Computed values

## Nb5S8 in P312
r2SCAN+rVV10 results
mean atomic volume: 18 Å3/atom